Computed values

We ran DFT-LDA on LaO3Y (space group C2/m) (remark: doubtful: it includes the strain energy of another functional's geometry) and found that its formation energy referenced to the P-3m1 phases of La2O3 and Y2O3 is 27.73 meV per atom.
When La3O6Y (space group Cm) is calculated with DFT-LDA (remark: doubtful: it includes the strain energy of another functional's geometry), the formation energy referenced to the P-3m1 phases of La2O3 and Y2O3 is 18.28 meV per atom.